Computed values

formula	case	theory	remark	result
oxygen-vacancy–nitrogen complex near the interface of an amorphous HfO2 film on amorphous In3GaZn2O8	2.9 Å from interface 1 on the amorphous In3GaZn2O8 side	r2SCAN	one site in one model; a metastable level in HSE06; the glass itself may hold the carrier; the same calculation in HSE06 missed its lab check	transition level above valence band of amorphous In3GaZn2O8 (+2/+1) 0.74 eV; transition level above valence band of amorphous In3GaZn2O8 (+1/0) 0.67 eV; transition level above valence band of amorphous In3GaZn2O8 (0/-1) 0.59 eV
V_O defect in the interface region of a-Al2O3 on a-In3GaZn2O8	interface 1, depth 6.8 Å into a-In3GaZn2O8, CN(Ga) = 1, CN(In) = 1, CN(Zn) = 2	HISS	one site in one model; one charge is only metastable; the glass itself may hold the carrier; includes a wider rearrangement of the stack; not converged with the cell's size; an unsure charge correction; a lower structure may be missing; the same calculation in HSE06 missed its lab check	transition level above valence band of amorphous In3GaZn2O8 (+2/+1) 3.20 eV